DFT results

MACE-MPA-0 (machine-learned potential) run on Hf2TeSe (Pmc21) (remark: doubtful: it relaxed to a cell whose proportions differ from the given one's by over 8%) finished: volume = 22.0 Å³/atom
DFT-HSE06 run on ordered AgAl0.5Ga0.5O2 (R-3m), (1+1) SL finished: calculated band gap = 2.40 eV